Sr2HfC4N8 (Pmna), window: 1800 2500; DFT (PBEsol); strongest infrared line between 1800 and 2500 cm⁻¹ 2083 cm⁻¹; strength of the strongest infrared line between 1800 and 2500 cm⁻¹ 8333 km/mol per formula unit; strength per volume of all the infrared lines between 1800 and 2500 cm⁻¹ 87.47 km/mol per Å³; share of the strongest infrared line between 1800 and 2500 cm⁻¹ in the strength of all 31 %; highest vibration at Γ, without the longitudinal shift 2216 cm⁻¹